Computed values

compound & symmetry & system & method & shortest As–As distance [Å] \\
\hline
Hf12As2S19Se3 & P1 & close pair & r²SCAN+D3(BJ) & 2.495 \\
In2Ga2Al2Sb5As & Cm & close pair & PBEsol & 4.166 \\